We ran DFT (r2SCAN) on F on O's site in amorphous InGaZnO4 (cooled at 3 K/ps) (at an O site originally bonded to Zn at 1.97 Å, In at 2.10 Å, In at 2.27 Å, In at 2.45 Å) (remark: a learned potential made the glass; not checked against measurements; one site in one model; includes a lasting rearrangement of the glass) and found that its transition level below conduction band (+1/-1) is -0.65 eV.